- hydrogen interstitial near the interface between orthorhombic Hf0.5Zr0.5O2(100) and amorphous Al2O3, 6.4 Å from interface 1 on the orthorhombic Hf0.5Zr0.5O2 side, q = +1: bonded to 1 O, q = -1: bonded to 1 Hf and 2 Zr: HSE06 hybrid DFT (remark: one site in one model; the H stays a proton, with its electrons on the stack's own atoms; this method missed its lab check) Hubbard U of the defect level, U_eff, with q = 0 as the middle charge state -2.53 eV
- a Si vacancy near the interface of SiO2 on relaxed Si0.75Ge0.25(001), 3.8 Å into the Si0.75Ge0.25 from interface 1, at a site bonded to 1 Ge + 3 Si: TASK (remark: one site in one model; includes a wider rearrangement of the stack; the carrier is trapped on other atoms nearby; its rebonding leaves an atom further out short of a bond; the defect moves or rebonds away from this site; not converged with the cell's size; the same calculation in HSE06 missed its lab check) Hubbard U of the defect level, U_eff, with q = -1 as the middle charge state 0.09 eV